Computed values

| formula | symmetry | case | theory | nearest-neighbor distance of Ni in bulk, q = -1 [angstrom] | Lowdin charge of Ni, bulk defect in charge state -1 [e] | m$_{Hirshfeld}$(Ni) in the bulk, q = -1 [μB] |
|---|---|---|---|---|---|---|
| GaAs | F$\bar{4}$3m, cubic | nickel on the gallium site at the undissociated screw dislocation, Burgers vector 1/2⟨110⟩, line along ⟨110⟩, core structure: glide set, reconstructed with a double period, one defect per 16.0 Å of line | r²SCAN | 2.35 | 0.81 | 1.25 |